Within ωB97X-D3(BJ), the initial complex formed between RhCl₃ and HI in the gas phase before the oxidative-addition step that yields RhHCl₃I (singlet) is found to have an I–H distance (bond broken in the reaction) of 1.61 Å, a Mayer bond order of the reaction's scissile I–H bond of 0.96, a rhodium–iodine distance for the bond that the reaction forms of 2.67 Å, a MBO of the Rh–I bond that forms in the reaction of 0.55, a rhodium–hydrogen distance for the bond that the reaction forms of 3.38 Å and a MBO of the Rh–H bond that forms in the reaction of 0.00.
the reactant complex of the gas-phase oxidative addition Rh(acac) + HI → RhH(acac)I (triplet; acac: acetylacetonate) was studied in ωB97X-D3(BJ), where its I–H distance (bond broken in the reaction) equals 1.62 Å, its Mayer bond order of the reaction's scissile I–H bond equals 0.94, its rhodium–iodine distance for the bond that the reaction forms equals 2.62 Å, its MBO of the Rh–I bond that forms in the reaction equals 0.59, its rhodium–hydrogen distance for the bond that the reaction forms equals 3.13 Å and its MBO of the Rh–H bond that forms in the reaction equals 0.00.
the gas-phase oxidative addition of HI to Rh(CH₂CHCH₂)(CO)₂ to form RhH(CH₂CHCH₂)I(CO)₂ was studied in ωB97X-D3(BJ) (remark: the path may end in a higher isomer of the product), where its internuclear distance R(I-H) of the ruptured bond in the reaction product equals 4.28 Å, its Mayer bond order (MBO) of the cleaved I–H bond in the product equals 0.07, its length of the newly formed Rh–I bond in the product equals 2.73 Å, its Mayer bond order between the newly bonded Rh and I atoms in the product equals 0.84, its length of the newly formed Rh–H bond in the product equals 1.56 Å and its Mayer bond order between the newly bonded Rh and H atoms in the product equals 0.82.